Computed values

A neutral Ru antisite on the Zn site in RuSn4Zn in #140 (24-site supercell, all Δμ = 0 relative to the elemental phases) was studied in DFT-PBEsol, where its E_form equals 0.44 eV. Within SevenNet-l3i5 (machine-learned potential), a neutral S antisite on the Se site (next to 1 Hg and 3 Zn) in HgSSe3Zn3 in #1 (32-site supercell, all Δμ = 0 relative to the elemental phases) is found to have an E_form of -0.05 eV. Within MACE-MPA-0+D3(BJ) (machine-learned potential), a neutral Sc vacancy (site 2 of 2) in AlN6Sc4Y in #10 (24-site supercell, all Δμ = 0 relative to the elemental phases) is found to have an E_form of 8.35 eV. A neutral Zr vacancy (4-fold site) in C2GaZr4 in #63 (42-site supercell, all Δμ = 0 relative to the elemental phases) was studied in DFT-r2SCAN, where its E_form equals 6.28 eV. A neutral Ca vacancy (next to 4 Ca and 12 Ni) in Ca3LaNi8 in #160 (36-site supercell, all Δμ = 0 relative to the elemental phases) was studied in DFT-PBEsol, where its E_form equals 1.13 eV. A neutral Au-on-Yb antisite (4-fold site) in Yb5Au3 in I4/mcm (32-atom cell, Yb-rich) was studied in DFT-HSE06 (remark: doubtful: it includes the strain energy of another functional's geometry), where its E_form equals 1.10 eV. A neutral Co vacancy in Hf2V3Co in R-3m (24-atom cell, from the pure elements) was studied in BEEF-vdW (remark: doubtful: it includes the strain energy of another functional's geometry), where its E_form equals 3.62 eV. Within rev-vdW-DF2, neutral O at an interstitial site in BiC2Hf4Sn in #187 (32-site supercell, all Δμ = 0 relative to the elemental phases) (remark: doubtful: it includes the strain energy of another functional's geometry) is found to have an E_form of -2.73 eV. Within r2SCAN+SOC, a neutral Nb vacancy (site 2 of 3) in Nb3Mo4 in R3m (28-atom cell, Mo-rich) (remark: doubtful) is found to have an E_form of 3.40 eV. Within PET-OMat-S (machine-learned potential), a neutral Al self-interstitial in AlN2Sc in #26 (32-site supercell, all Δμ = 0 relative to the elemental phases) (remark: doubtful: it relaxed to a cell whose proportions differ from the given one's by over 8%) is found to have an E_form of 4.55 eV. A neutral Sc vacancy in Co3IrSc2 in #166 (24-site supercell, all Δμ = 0 relative to the elemental phases) was studied in DFT-r2SCAN, where its E_form equals 0.11 eV. A neutral Sn vacancy (site 2 of 2) in SnSi3Ge4 in Pm (32-atom cell, from the pure elements) was studied in DFT-r2SCAN (remark: doubtful), where its E_form equals 2.08 eV.